Simulation summary

Task: estimate the HSE06-D3(BJ)//r²SCAN+rVV10 result for the etch step (*Ge)GeCl3 + Cl2(g) → *GeCl + GeCl4(g) (Cl2 breaking the last Ge-Ge back bond; once the site has reacted with 2 Cl2) on Si0.5Ge0.5(100)-(2×1), with one Cl on each dimer atom (at the Ge that starts bonded to Cl at 2.17, Cl at 2.17, Cl at 2.19 and Ge at 2.57 Å, whose 2.57 Å bond breaks, 1.22 nm² cell) (remark: not checked against measurements; includes the strain of a crowded layer; may include the relief of strain in an etched pit; one random arrangement of the alloy).
Answer: reaction energy from separated reactants to separated products -2.87 eV

Q: What does HSE06 on r²SCAN geometries give for a Zn atom (neighbours O at 2.04, 2.04, 2.04 and 2.39 Å; H at 1.64 Å; nearest metal Ga at 2.92 Å; 1.64 Å from the defect) at an O vacancy holding one H (charge -1; as H on metal; the missing O was bonded to 1 In, 1 Ga and 1 Zn; nearest metals Ga at 1.6 Å, Zn at 1.7 Å, In at 2.5 Å, Zn at 3.2 Å and Ga at 3.2 Å) in amorphous In-Ga-Zn-O (In:Ga:Zn = 1:2:1) (remark: such values missed their lab check; a learned potential made the glass; metals trap two of the electrons, and in HSE06 such forms are almost never as stable as charge +1)?
A: The electric quadrupole interaction constant C_Q(⁶⁷Zn) is -16.1 MHz and the EFG asymmetry parameter η is 0.38.

Task: estimate the TASK result for an O vacancy with added H near the interface of amorphous SiO<sub>2</sub> on β-Ga<sub>2</sub>O<sub>3</sub>(-201) (1.0 Å into the β-Ga2O3 from interface 1) (remark: one site in one model; the passivant doesn't stay bonded at the defect; a nearby site is lower; a lower state of another sort isn't counted; includes a wider rearrangement of the stack; its depth differs with its charge; the same calculation in HSE06 missed its lab check).
Answer: (+3/+1) charge transition level above the VBM of β-Ga<sub>2</sub>O<sub>3</sub> 1.72 eV

Task: estimate the r²SCAN molecular dynamics result for one impact of a neutral 25 eV Xe atom on fluorinated monoclinic HfO2(-111), with 18.3 F per nm² (incident along the normal, aimed at a point 0.1 Å from the highest Hf atom, on a line that passes 0.54 Å from F 1.8 Å above the top and 0.10 Å from Hf at the top, slab at 0 K, depths below the host's highest atom, negative above it) (remark: one trajectory, not a mean).
Answer: shortest projectile–atom distance in the 1.3 fs snapshot 3.61 Å, shortest projectile–atom distance in the 11.6 fs snapshot 3.00 Å, shortest projectile–atom distance in the 22.3 fs snapshot 2.39 Å, shortest projectile–atom distance in the 33.2 fs snapshot 1.99 Å, shortest projectile–atom distance in the 47.1 fs snapshot 2.23 Å and shortest projectile–atom distance in the 63.7 fs snapshot 2.36 Å

Q: What does ωB97X-D3(BJ) give for gaseous Mn(NH2)(CO)3 (name: amidotricarbonylmanganese)?
A: The zero-point energy correction is 1.401 eV.

Task: estimate the HSE06 on r²SCAN geometries result for a Ga atom (bonded to 4 O; to 5 O without the defect; 2.42 Å from the defect) at an O vacancy holding two H (charge 0; as two H on metals; the missing O was bonded to 3 Ga and 1 Zn; nearest metals Ga at 1.7 Å, Ga at 2.0 Å, Ga at 2.4 Å, Zn at 2.7 Å and Ga at 3.5 Å) in amorphous In-Ga-Zn-O (In:Ga:Zn = 1:4:1) (remark: such values missed their lab check; a learned potential made the glass).
Answer: ⁷¹Ga quadrupole coupling C_Q (eQV_zz/h) 13.7 MHz

Task: estimate the r²SCAN result for a Ga atom (bonded to 6 O; 3.65 Å from the defect) at interstitial H (charge -1; as a hydroxyl; nearest metals Ga at 2.4 Å, Ga at 2.6 Å, In at 2.6 Å, Ga at 2.7 Å and In at 3.0 Å) in In-Ga-O in the amorphous phase (In:Ga at. ratio 1:2) (remark: not checked against measurements; a learned potential made the glass; metals trap two of the electrons, and in HSE06 such forms are almost never as stable as charge +1; without the cell's charged background, about 0.2 eV higher per unit of positive charge; with the core hole its sign may differ).
Answer: initial-state Ga 1s core-level shift (CLS) from the mean Ga binding energy in the defect-free film -0.09 eV and Ga 1s binding energy shift in the initial-state approximation, relative to the same atom without the defect 0.08 eV

Task: estimate the HSE06 result for the complex formed by an O interstitial and a Si-on-Zr substitution in m-zirconium dioxide (charge -1, spin 1/2, about C1 symmetry, nucleus: O with 1 O at 1.99 Å and 3 Zr at 2.16 to 2.17 Å, 1.99 Å from the atom with the most spin) (remark: this charge is never the stable one).
Answer: l = 1 component of the spin population in the atom's PAW sphere 0.403 electrons

Task: estimate the r²SCAN+rVV10 on r²SCAN geometries result for the recoil ejection of O from the surface of fluorinated rutile SnO2(110), with 4.7 terminal F and 4.7 bridging F per nm² (kick along the outward normal to the O atom, which has 3 O-Sn bonds to the surface and lies 2.02 Å below the highest atom, 1.29 nm² cell at 0 K) (remark: not checked against measurements).
Answer: unrelaxed removal energy of neutral O (all atoms fixed) 7.30 eV

Task: estimate the LAK on r²SCAN geometries result for a Zn atom (bonded to 4 O; 2.95 Å from the defect) at an O vacancy (charge +2; the missing O was bonded to 1 In and 4 Zn; nearest metals Zn at 2.0 Å, Zn at 2.1 Å, Zn at 2.3 Å, In at 2.4 Å and Zn at 3.0 Å) in In-Zn-O in the amorphous phase (In:Zn at. ratio 1:3) (remark: such values missed their lab check; a learned potential made the glass; includes a lasting rearrangement of the glass).
Answer: electric quadrupole interaction constant C_Q(⁶⁷Zn) 23.9 MHz

Q: What does ωB97M-V/C-PCM//B3LYP-D4 give for the aqueous-phase reaction of F⁻ with Si(SiH<sub>3</sub>)F<sub>2</sub>-SiH<sub>3</sub> (Si cluster model) that breaks the Si-Si bond (no further explicit waters, etchant at 1 mol/L, associative path) (remark: this method missed its lab check; the change with temperature is unreliable; rough, as its top isn't a saddle; with so few waters the barrier may be far off)?
A: The log10(k<sub>Eyring</sub>/s⁻¹) per bond at 80 °C with 1 mol/L etchant is 3.2.

Task: estimate the HSE06 ΔSCF on r²SCAN geometries result for a Ga atom (neighbours O at 1.82, 1.83, 1.83 and 1.84 Å; nearest metal Ga at 2.83 Å; 2.02 Å from the defect) at an O vacancy (charge +2; the missing O was bonded to 3 Ga; nearest metals Ga at 2.0 Å, Ga at 2.0 Å, Ga at 2.3 Å, Ga at 2.8 Å and Ga at 3.0 Å) in In-Ga-O in the amorphous phase (In:Ga at. ratio 1:5) (remark: not checked against measurements; a learned potential made the glass; without the cell's charged background, about 0.2 eV higher per unit of positive charge).
Answer: Ga 2p core-level binding energy shift relative to the Ga average in the defect-free film 0.39 eV

Q: What does DD-r²SCAN give for a substitutional Cr dopant in diamond (carbon) (net spin 2 μB at charge 0 and 1 μB at charge -1) (remark: such values missed their lab check)?
A: The PL band width W(0 K) for electron capture by the 0 state is 0.12 eV and the FWHM at 0 K of the luminescence from hole capture by a centre of charge -1 is 0.12 eV.

Task: estimate the HSE06 result for the complex formed by a H interstitial defect and a Zn-on-Ga substitution in gallium(III) phosphide (charge -1, spin 1/2, about Cs symmetry, nucleus: P with 4 Ga at 2.36 to 2.38 Å, 2.38 Å from the atom with the most spin) (remark: this charge is never the stable one; the isotropic part lacks core polarization).
Answer: A<sub>iso</sub>(³¹P) 125 MHz and b(³¹P) (A∥ = a + 2b) 13.9 MHz

Q: What does RPBE on r²SCAN geometries give for diffusion of N-site Rh via N vacancies in TiAlN<sub>2</sub> (I4<sub>1</sub>/amd, #141) (an ordered alloy) (remark: the same calculation in r2SCAN missed its lab check; diffusion in real samples may be far faster)?
A: The E<sub>a</sub> for diffusion, equilibrium c<sub>v</sub>, vs. N<sub>2</sub> is 5.48 eV.

Task: estimate the r²SCAN+rVV10 result for a free-standing α-PbO<sub>2</sub>-type (Pbcn) GeO<sub>2</sub>(110) slab with 4 cation layers (indexed on a 4.3 × 5.3 × 4.8 Å cell, with 2 H2O taken up on each face per 33 Å² cell) (remark: the same calculation in HSE06 missed its lab check; sensitive to the arrangement of H; the k-mesh can miss a band edge).
Answer: E<sub>vac</sub> − E<sub>VBM</sub>(bulk) averaged over both surfaces 7.76 eV